Within r²SCAN+rVV10, TaAuTl<sub>2</sub>Te<sub>4</sub> in I-42m, No. 121 is found to have a formation energy of -0.3 eV/atom.
Within HSE06, β-Ca<sub>2</sub>SiO<sub>4</sub> is found to have a formation energy of -3.1 eV/atom. Measurements on it find a formation enthalpy of -2255 kJ/mol (β (larnite), 298.15 K).
ZnNi<sub>3</sub> in I4/mmm, No. 139 was studied in r2SCAN, where its formation energy equals -0.1 eV/atom.
Within r²SCAN+rVV10, antifluorite ReK<sub>2</sub>Br<sub>6</sub> in Fm-3m, No. 225 is found to have a formation energy of -1.2 eV/atom. Experimentally, it has a formation enthalpy of -1036 kJ/mol (single crystal, 298 K).
Ta<sub>2</sub>CaO<sub>6</sub> in P2<sub>1</sub>/c, No. 14 was studied in PBE, where its formation energy equals -3.0 eV/atom.
SrCoGe2O6 in C2/c was studied in r²SCAN+U, where its formation energy equals -2.2 eV/atom.
Within r2SCAN, TiMgH<sub>4</sub> in P4/mmm, No. 123 (without spin polarization) is found to have a formation energy of -0.3 eV/atom.
Within PBE, erbium ruthenium germanide (ErRu2Ge2) in I4/mmm is found to have a formation energy of -0.6 eV/atom.
Within r2SCAN, Pt<sub>9</sub>Nd<sub>8</sub>Sb<sub>7</sub> in F-43m, No. 216 is found to have a formation energy of -1.2 eV/atom.
Ir<sub>2</sub>Ca<sub>5</sub>N<sub>6</sub> in I4/mmm, No. 139 was studied in PBE, where its formation energy equals -0.6 eV/atom.
Within r2SCAN, MnCuBaS<sub>3</sub> in Cmcm, No. 63 is found to have a formation energy of -1.3 eV/atom.
BiLi<sub>3</sub> in Pm-3n, No. 223 was studied in PBE, where its formation energy equals -0.5 eV/atom. Experimentally, BiLi3 (Fm-3m) has a formation enthalpy of -230 kJ/mol.